- polar orthorhombic (Pca21) Hf0.5Zr0.5O2 with Sr on 6.25% of the cation sites and W on 6.25% of the cation sites, stress-free, one quasi-random Hf14Zr14Sr2W2O64 cell, uniform polarization reversal with the polar and spacer layers swapping roles: r2SCAN+rVV10 average relative displacement of anions and cations on polarization reversal 0.562 Å, path-averaged dynamical charge of the anion -1.98 e
- polar orthorhombic (Pca21) Hf0.5Zr0.5O2 with Sr on 3.12% of the cation sites and compensating vacancies on 1.56% of the O sites, (111) film at +1% biaxial strain, one quasi-random Zr16Hf15SrO63 cell, uniform polarization reversal through the tetragonal structure: r2SCAN+rVV10 average relative displacement of anions and cations on polarization reversal 0.510 Å, path-averaged dynamical charge of the anion -1.96 e
- polar orthorhombic HfO2 with Ce substituting for 12.5% of the cations, (111)-oriented film at +2% epitaxial strain, biaxial, one Hf28Ce4O64 special quasirandom structure, uniform switching through the t-phase: r2SCAN+rVV10 average relative displacement of anions and cations on polarization reversal 0.496 Å, path-averaged dynamical charge of the anion -1.92 e
- polar o-ZrO2 co-doped on the cation sublattice with Al (6.25%) and Ta (6.25%), (001) film, 0% biaxial strain, Zr28Al2Ta2O64 SQS cell, homogeneous polarization switching with polar and spacer layers interchanged: r2SCAN+rVV10 average relative displacement of anions and cations on polarization reversal 0.492 Å, path-averaged dynamical charge of the anion -1.97 e
- calcium- and silicon-codoped wurtzite AlN, with 16.7% and 16.7% of cation sites occupied, respectively, (0001) film with εxx = εyy = +3% in the film plane, one Al32Ca8Si8N48 SQS supercell, all dipoles reversed together via the layered hexagonal structure: r2SCAN+rVV10 average relative displacement of anions and cations on polarization reversal 1.067 Å, path-averaged dynamical charge of the anion -3.10 e
- polar Pca2₁ phase of HfO2 with 6.25 cat.% Gd and compensating vacancies on 1.56% of O sites, (001)-oriented film at +1% epitaxial strain, biaxial, one Hf30Gd2O63 special quasirandom structure, uniform switching through the t-phase: r2SCAN+rVV10 (remark: the tetragonal structure is no minimum here, so the path may pass by others) average relative displacement of anions and cations on polarization reversal 0.520 Å, path-averaged dynamical charge of the anion -1.90 e
- polar Pca2₁ phase of HfO2 with 6.25 cat.% Ag and compensating vacancies on 4.69% of O sites, stress-free, one Hf30Ag2O61 SQS, homogeneous ferroelectric reversal along the tetragonal-mediated path: r2SCAN+rVV10 (remark: the tetragonal structure is no minimum here, so the path may pass by others) average relative displacement of anions and cations on polarization reversal 0.434 Å, path-averaged dynamical charge of the anion -2.00 e
- polar Pca2₁ phase of ZrO2 with 3.12 cat.% Zn and compensating vacancies on 1.56% of O sites, ε = +2% (biaxial), (001) film, Zr31ZnO63 SQS supercell, uniform P reversal, oxygen moving across the cation planes via a Pbcm structure: r2SCAN+rVV10 average relative displacement of anions and cations on polarization reversal 0.751 Å, path-averaged dynamical charge of the anion -2.05 e
- cation–anion codoped Pca2₁ HfO2 (Y on 3.12% of cation sites, H on 1.56% of anion sites), stress-free, one Hf31YO63H SQS, homogeneous ferroelectric reversal along the tetragonal-mediated path: r2SCAN+rVV10 average relative displacement of anions and cations on polarization reversal 0.564 Å, path-averaged dynamical charge of the anion -1.91 e